{"formula": "ZrO2(-111) (monoclinic, hydroxylated, bridging OH at 4.5 nm⁻²)", "case": "surface Zr atom (bonded to 7 O, and to O of the adsorbate; 1.2 Å below the adsorbate-free surface's top heavy atom) beside intact adsorbed RuCpEt(CO)2, areal coverage of 0.75 per square nanometer", "xc": "r2SCAN ΔSCF on r2SCAN+rVV10 geometries", "remark": "its lab check passed, but had no case like this; its calibration, in a metal, may not carry over; less sure for a transition metal in a compound", "Zr 3d5/2 BE (vs. E_vac of the adsorbate-free surface, one-point calibration to experiment) [eV]": 186.61}